Computed values

crystal, case, theory, remark, "relative Gibbs energy of the post-reaction complex (25 °C, separated reactants as zero) [kJ mol⁻¹]"
the aqueous cleavage of the Ti-N bond of Ti(OH)3-NH2 (a cluster model of the oxidised surface of a nitride of Ti) by HCl, "3 further explicit waters, etchant at 1 mol/L, its parts already together, a path on which the metal first binds the new group", ωB97M-V/SMD//B3LYP-D4, this method missed its lab check; includes the metal's uptake of water; the metal may hold too few waters, -44.4
Ge–Ge bond scission by OH⁻ in water for the germanium model cluster GeH(GeH₃)(OH)–GeH₃, "3 further explicit waters, etchant at 1 mol/L, associative path", PBE0-D3(BJ)/SMD//B3LYP-D4, this method missed its lab check, 25.5
HF-mediated splitting of the Hf–O bond in the Hf(OH)₃-OSi(OH)₃ cluster model of hafnium silicate in aqueous media, "3 further explicit waters, etchant at 1 mol/L, a path on which the metal first binds the new group", PBE0-D3(BJ)/SMD//B3LYP-D4, "this method missed its lab check; includes the metal's uptake of water; the metal may hold too few waters; forms with a further bridge, which can be much lower, were left out", -55.5
wet-etch step in which aqueous HF₂⁻ breaks the Si-O bond of the SiGe oxide model Si(OH)₃-OGe(OH)₃, "3 further explicit waters, etchant at 1 mol/L, associative path", ωB97M-V/SMD//B3LYP-D4, this method missed its lab check, -5.3